Computed values

## adsorbate-free Pd (111) facet, surface Pd atom (bonded to 9 Pd, and to Cl and Mo of the adsorbate; 0.1 Å above the adsorbate-free surface's top heavy atom) beside the adsorbed product of the step MoO2Cl2 → MoO2Cl* + Cl*, surface coverage 0.95 nm⁻²
PBEsol ΔSCF on r2SCAN+rVV10 geometries results
remark: its lab check passed, but had no case like this; the product may have lower forms
Fermi-referenced Pd 3d5/2 XPS binding energy calibrated to a single measured peak: 335.21 eV
Pd 3d5/2 binding energy shift relative to the substrate peak: 0.13 eV